Simulation summary

Q: What does optB88-vdW//rev-vdW-DF2 give for the reaction Al(C2H5)(EtCp)* → Al(C2H5)* + (EtCp)* on Al/Co-terminated CoAl(110) (remark: the same calculation in rev-vdW-DF2 missed its lab check; the program warned about an electronic state; the saddle has no imaginary mode on a rigid slab)?
A: The Ea from the adsorbed reactant is 0.49 eV.

Q: What does harmonic transition-state theory on optB88-vdW//rev-vdW-DF2 give for the step NH₃* + Cl* → NH₂* + HCl* on Al₃Ta(110) with Al termination (remark: the same calculation in rev-vdW-DF2 missed its lab check on barriers)?
A: The 300 °C reverse rate constant per site at unit coverages, log10(k/s⁻¹) is 9.0.

Task: estimate the r2SCAN+rVV10 result for Sn-doped, O-deficient polar orthorhombic Pca2_1 HfO₂ with Sn on 3.12% of cation sites and uncompensated vacancies on 1.56% of O sites (fully relaxed, single Hf₃₁SnO₆₃ SQS).
Answer: mean net Bader charge of Sn 1.46 e, mean net Bader charge of Hf 2.73 e and mean net Bader charge of O -1.37 e

Q: What does r2SCAN+rVV10 give for a free-standing HfO₂ slab (parent phase: monoclinic P21/c, orientation: (001), cation layers: 6) (HF uptake: 2 per 26 Å² per face) (remark: not checked against measurements; sensitive to the arrangement of H; the k-mesh can miss a band edge)?
A: The ionization energy of the surface with the higher vacuum level is 8.00 eV, the E_vac − E_VBM at the surface with the lower E_vac is 7.42 eV, the higher-vacuum-level-side electron affinity is 3.34 eV, the EEA on the low-vacuum-level side of the slab is 2.76 eV and the calculated Eg (counting any surface states) is 4.66 eV.